revPBE+SOC run on rhombohedral GeTe(11-20) surface, 6.2 Å thick film finished: EA = 4.17 eV [observed: GeTe (R3m): electron affinity = 4.2 eV (2e+20 carriers per cm³, from Al-Al2O3-GeTe junction, tunnelling)]
PET-MAD-S 1.6 (machine-learned potential) run on β-BaZn2As2(101) surface, 3.9 Å thick film finished: surface energy σ = 0.60 J m⁻²
PBEsol run on CuPt-ordered GaAlAs2 (space group R3m) finished: calculated lowest direct bandgap = 0.819 eV
PET-MAD-S 1.6 (machine-learned potential) run on YSc2N3(10-10) surface (space group P-3m1), 5.6 Å thick film finished: surface energy σ = 3.14 J m⁻²
PBEsol run on Ga4AlAs5 (space group I-4), (100) surface, 18.2 Å film (remark: doubtful: it includes the strain energy of another functional's geometry) finished: surface energy σ = 1.00 J m⁻²
PBEsol run on In2Ga3AlAs6 (space group Cm) finished: heat of formation = -0.27 eV atom⁻¹
r2SCAN run on InAl5P2As4 (space group Pmm2) finished: calculated widest DOS gap near the Fermi level EF = 1.557 eV, calculated ε(lowest unoccupied) − ε(highest occupied) = 1.557 eV
r2SCAN run on SnSi3 (space group R3m), (11-20) surface, 10.2 Å film, hydrogen-capped finished: surface energy referenced to the bulk and molecular H2 = 0.094 J m⁻²
PBE run on YNbPd(110) surface (space group I4mm), 11.4 Å thick film finished: work function Φ = 2.97 eV
r2SCAN run on WMo3(010) surface (space group Cmmm), 11.1 Å thick film (remark: doubtful: it includes the strain energy of another functional's geometry) finished: surface energy σ = 3.08 J m⁻²
PBEsol+D3(BJ) run on Sb2Te3 (space group R-3m), isolated sheet, number of layers: 3 finished: IP = 4.47 eV
HSE06@PBE run on CsI, (001)-oriented slab, approximately 12 Å thick, with K on the outermost Cs sites finished: IP = 6.35 eV